Computed values

Crystal, Symmetry, System, Method, Remark, Result
orthorhombic C4 Hf1 Nb1 Ta2, "Pmm2, #25", "Sn atom occupying a Ta lattice site (site 2 of 2), 1 out of 8", TASK, -, electronic density of states near the Fermi level (within about 0.4 eV) 0.265 states/eV per atom
SrGe2, R-3m, -, PBEsol0, doubtful, theoretical maximum gap around the Fermi energy 0.370 eV; theoretical energy gap between occupied and unoccupied states 0.370 eV
tetragonal Cl1 N1 U1(100), "P4/nmm, #129", 3.8 Å thick layer, r2SCAN meta-GGA, -, net magnetization 0.67 μB per atom
monoclinic Al3 V5, "C2/m, #12", "W atom occupying a vanadium lattice site (next to 4 Al and 8 V), 1 out of 20", r2SCAN+SOC, doubtful: it includes the strain energy of another functional's geometry, energy of substitution 0.39 eV
rhombohedral As3 Ga5 P1 Sb1(11-20), "R3m, #160", 8.1 Å thick layer, HSE06 hybrid DFT, -, EA 3.75 eV
CsCl-type RuSi, "Pm-3m, #221", "Li atom occupying a Si lattice site, 1 out of 16", DFT (PBEsol), -, electronic density of states near the Fermi level (within about 0.4 eV) 0.238 states/eV per atom
monoclinic As1 Ba2 N1 Zn1(010), "P2_1/m, #11", 4.1 Å thick layer, r2SCAN meta-GGA, -, VBM depth below vacuum 2.36 eV
Cr2GaC MAX phase, P63/mmc, "Pb substituting for Ga, 1 in 8", r2SCAN meta-GGA, -, largest local spin magnetic moment μ_spin 2.062 μ_B
tetragonal Br2 Cl4 Rb2 V1, "I4/mmm, #139", -, DFT (PBEsol), without LO-TO splitting, top zone-centre optical mode 328 cm-1
CeCuOS, P4/nmm, "(100) surface, 3.8 Å film", vdW-DF2, -, EA 3.84 eV
hexagonal Nb1 S6 Se2 W3, "P-6m2, #187", "neutral vacancy on the W sublattice (site 2 of 2), 36-atom simulation cell", r2SCAN+rVV10, -, electronic density of states near the Fermi level (within about 0.4 eV) 0.264 states/eV per atom
rhombohedral Ag2 Cu1 Sb3 Sn3, "R3, #146", -, r2SCAN+rVV10, -, atomic volume 23.8 Å³ per atom
MgCdSTe, P4/mmm, -, HSE06 hybrid DFT, -, atomic volume 23.5 Å³ per atom
cubic Hf1 Ir1 Pd1 Sc1(110), "F-43m, #216", 6.9 Å thick layer, DFT (PBEsol), -, E_surf 1.61 J/m²
orthorhombic Br1 Po1 Sc1, "Pmmn, #59", "two-dimensional (2D) nanosheet, 2 layers thick", HSE06+D3, -, theoretical lowest direct band-gap energy E_dir 1.097 eV
Cs2ZnSi, Cmcm, -, M11, -, theoretical maximum gap around the Fermi energy 5.197 eV; theoretical energy gap between occupied and unoccupied states 5.197 eV
InAs, P42/mnm, "neutral H interstitial, 32-atom cell", SOGGA, -, theoretical energy gap between occupied and unoccupied states 0.000 eV
rhombohedral Bi2 Ca1 O6 Ru1, "R3, #146", "neutral vacancy on the Bi sublattice (site 1 of 2), 30-atom supercell, elemental reference states", SevenNet-l3i5 (machine-learned potential), -, formation energy 1.92 eV
tetragonal N5 Nb4(110), "I4/m, #87", 19.3 Å thick layer, DFT-LDA, -, electronic density of states near the Fermi level (within about 0.2 eV) 0.222 states/eV per atom
trigonal Mo2 S8 W1 Zr1, "P3m1, #156", "neutral vacancy on the Mo sublattice (site 1 of 2), 36-atom supercell, elemental reference states", optB88-vdW, doubtful: it includes the strain energy of another functional's geometry, formation energy 5.89 eV
tetragonal Ga2 In3 Se2 Te3(100), "I4/mmm, #139", 8.3 Å thick layer, optPBE-vdW, doubtful: it includes the strain energy of another functional's geometry, E_surf 0.20 J/m²
ScTi2Ir9, P4/mmm, "neutral Ir vacancy (site 1 of 4), 48-atom cell, from the pure elements", HSE06 hybrid DFT, doubtful: it includes the strain energy of another functional's geometry, formation energy 2.72 eV
monoclinic Ir2 Sn3, "C2/c, #15", -, r2SCAN+rVV10, doubtful: it includes the strain energy of another functional's geometry, enthalpy of formation -0.24 eV atom⁻¹
monoclinic Cr2 Rh2 Ta7 V1, "Cm, #8", -, PET-OMat-S (machine-learned potential), -, "modulus of rigidity (Hill average) 72.18 GPa; E_VRH 194.4 GPa; maximum zone-centre vibrational frequency of the computational cell 247.3 cm-1; mixing energy relative to V4CrRh and Ta4CrRh in the Cmmm structure 20.69 meV per atom; ν_VRH 0.346; speed of sound (longitudinal, polycrystalline) 4.688 km s⁻¹"
cubic C4 Hf3 V1, "Pm-3m, #221", "neutral vacancy on the C sublattice (next to 6 Hf), 32-atom supercell, elemental reference states", HSE06 hybrid DFT, doubtful: it includes the strain energy of another functional's geometry, formation energy 1.85 eV
monoclinic Gd1 K1 O3 Pd1(100), "C2/m, #12", 18.8 Å thick layer, HSEsol, -, net magnetization 1.17 μB per atom
TeSeO4, Pmc21, -, HSE06+D3, doubtful: two programs disagree under rev-vdW-DF2, average nearest-neighbor distance 1.741 Å; lattice constant b 4.252 Å; lattice constant c 8.180 Å; mean interatomic distance between selenium and its 3 nearest neighbouring atoms 1.722 Å
monoclinic Ge1 Si4 Sn5, "Cm, #8", -, DFT (PBEsol), -, electronic density of states near the Fermi level (within about 0.4 eV) 0.107 states/eV per atom; mixing energy relative to SnGe and SnSi in the Cm structure 7.367 meV per atom
tetragonal Mg1 O4 S1(100), "I4_1/amd, #141", 9.9 Å thick layer, TASK, doubtful, theoretical band gap E_g 8.06 eV
La3TiPd12, P4/mmm, "neutral La vacancy (site 2 of 2), 32-atom cell, from the pure elements", PET-OMAD-S (machine-learned potential), -, formation energy 4.50 eV
orthorhombic Al1 In2 N2 P1(010), "Imm2, #44", 5.0 Å thick layer, DFT (PBEsol), -, E_vac − E_F 4.15 eV
tetragonal La1 O4 Sb1(001), "I4_1/a, #88", 8.7 Å thick layer, MACE-MPA-0 (machine-learned potential), -, E_surf 0.74 J/m²